Task: estimate the LDA result for Zr2InAl (P4/mmm) (+1% biaxial strain in the (100) plane, other dimensions held).
Answer: calculated VBM–CBM gap 0.0 eV

Q: What does LDA give for monoclinic GaAlSc<sub>6</sub>Si<sub>4</sub> (No. 12) ((001) in-plane biaxial strain of +1.6%)?
A: The electronic density of states near the Fermi level (within about 0.4 eV) is 0.595 states/eV per atom.

Q: What does HSE06 give for half-Heusler BiNiY (No. 216) (at 8 GPa)?
A: The calculated E<sub>g</sub>^dir is 1.549 eV.

Task: estimate the MACE-MPA-0 (machine-learned potential) result for cubic Cu<sub>4</sub>SnIn (No. 216).
Answer: lowest Γ-point phonon frequency excluding acoustic modes (imaginary reported as negative) 64.15 cm^-1

Task: estimate the HSE06 result for orthorhombic ZnBeS<sub>2</sub> (No. 31).
Answer: calculated VBM–CBM gap 3.9 eV

Task: estimate the PET-OMat-S (machine-learned potential) result for tetragonal Mn<sub>4</sub>Fe (No. 87) (at 12 GPa).
Answer: maximum zone-centre phonon frequency ω<sub>max</sub> of the modelled cell 295.1 cm^-1

Task: estimate the LDA result for tetragonal Ni<sub>8</sub>W (No. 139).
Answer: volume per atom 11 A^3/atom

Q: What does r2SCAN give for rhombohedral Al<sub>3</sub>GaNb<sub>2</sub> (No. 166) (at 3 GPa)?
A: The electronic density of states near the Fermi level (within about 0.2 eV) is 0.531 states/eV per atom.

Q: What does HSE12+SOC give for monoclinic NbTaBaO<sub>6</sub> (No. 8)?
A: The calculated E<sub>g</sub>^dir is 5.783 eV.

Task: estimate the TM result for orthorhombic AlCsSeS (No. 40) ([001] axis strained uniaxially by +0.5%).
Answer: volume per atom 35 A^3/atom

Q: What does TM give for BaMgAl (I4/mmm) (+2% uniaxial strain along [110], other dimensions held)?
A: The electronic density of states near the Fermi level (within about 0.2 eV) is 0.693 states/eV per atom, the energy difference ΔE with respect to the unstrained lattice is 2.144 meV/atom and the axial stress under uniaxial loading (tensile positive) is 1.114 GPa.

Q: What does rMS-RPBEl give for cubic Al<sub>4</sub>Ni<sub>3</sub>Ru (No. 229)?
A: The volume per atom is 12 A^3/atom.

In the lab, unstrained ZnSnO3 (R3c) shows a band gap of 3.4 eV.
Task: estimate the HSE06 result for LiNbO3-type zinc metastannate ([0001] axis strained uniaxially by +2.25%).
Answer: calculated VBM–CBM gap 3.0 eV

Task: estimate the PET-OMat-S+D3(BJ) (machine-learned potential) result for rhombohedral NbAu<sub>3</sub>S<sub>3</sub>Te (No. 160).
Answer: bulk modulus 36 GPa

Q: What does rVV10 give for monoclinic Ta<sub>2</sub>AlTiC<sub>4</sub> (No. 10)?
A: The electronic density of states near the Fermi level (within about 0.2 eV) is 0.220 states/eV per atom.

Q: What does HSE06 give for Ag2HgGeSe2Te2 (Fmm2) (on the lattice of Ag2HgSnSe2Te2)?
A: The calculated E<sub>g</sub>^dir is 0.211 eV.

Task: estimate the r²SCAN+D3(BJ)-ATM result for PdRuGe (P63/mmc).
Answer: electronic density of states near the Fermi level (within about 0.2 eV) 0.723 states/eV per atom

Task: estimate the HSE06 result for cubic GaInKNaF<sub>6</sub> (No. 216) (+1.5% shear, axes [001] and [110]).
Answer: lowest Γ-point phonon frequency excluding acoustic modes (imaginary reported as negative) 28.41 cm^-1

Task: estimate the r²SCAN+D3(BJ) result for Na2LiBrI2 (Cmcm).
Answer: average electronic part of the relative permittivity 3.192 and isotropically averaged refractive index n(λ → ∞) 1.787

Task: estimate the r2SCAN result for tetragonal CdSr<sub>2</sub>O<sub>3</sub> (No. 139).
Answer: formation enthalpy -2.4 eV per atom

Q: What does PBEsol give for hexagonal Al<sub>3</sub>Cu<sub>3</sub>Ir<sub>2</sub> (No. 189) (remark: without LO-TO splitting)?
A: The top zone-centre optical mode is 414 cm^-1.

Q: What does HSE06+D3(BJ) give for rhombohedral SbN<sub>9</sub> (No. 148) (at 4 GPa)?
A: The calculated E<sub>g</sub>^dir is 3.307 eV.

Q: What does SevenNet-l3i5 (machine-learned potential) give for monoclinic Ga<sub>2</sub>AlInSc<sub>2</sub>N<sub>6</sub> (No. 6)?
A: The formation enthalpy is -0.8 eV per atom.

Task: estimate the WC result for hexagonal Au<sub>2</sub>Pd<sub>3</sub>Ba (No. 191) (remark: doubtful: it includes the strain energy of another functional's geometry).
Answer: formation enthalpy -0.5 eV per atom

Task: estimate the PBEsol result for rhombohedral ScYLa<sub>2</sub>O<sub>6</sub> (No. 146).
Answer: bulk modulus 130 GPa

Task: estimate the r2SCAN result for trigonal Al<sub>3</sub>P<sub>2</sub>As (No. 156) ([1-100] axis strained uniaxially by -0.75%).
Answer: energy difference ΔE with respect to the unstrained lattice 0.492 meV/atom and axial stress under uniaxial loading (tensile positive) -0.985 GPa

Q: What does HISS give for hexagonal HfScO<sub>2</sub> (No. 194) (lattice fixed to that of ScHfN<sub>2</sub>)?
A: The electronic density of states near the Fermi level (within about 0.2 eV) is 0.339 states/eV per atom.

Q: What does PBEsol give for orthorhombic AlYC (No. 63) (remark: without LO-TO splitting)?
A: The top zone-centre optical mode is 608 cm^-1.

Q: What does SG4 give for orthorhombic IrV<sub>5</sub> (No. 65)?
A: The electronic density of states near the Fermi level (within about 0.2 eV) is 0.775 states/eV per atom.

Q: What does PET-OMat-S (machine-learned potential) give for trigonal Ga<sub>4</sub>In<sub>2</sub>N<sub>3</sub>Sb<sub>3</sub> (No. 156)?
A: The elastic modulus C<sub>44</sub> is 19.27 GPa, the Poisson's ratio (Voigt–Reuss–Hill average) is 0.384, the polycrystalline P-wave velocity is 3.684 km s⁻¹, the aggregate shear-wave velocity V<sub>S</sub> is 1.598 km s⁻¹ and the Θ<sub>D</sub> (elastic) is 193.0 K.

Q: What does rSCAN give for hexagonal SnInSb (No. 186) (remark: doubtful)?
A: The electronic density of states near the Fermi level (within about 0.2 eV) is 0.373 states/eV per atom.

Task: estimate the r²SCAN+D3(BJ) result for Sb4S5 (P21) (at 3 GPa).
Answer: longest Sb–neighbour distance in the first coordination sphere 2.506 Å and volume change -14.05 %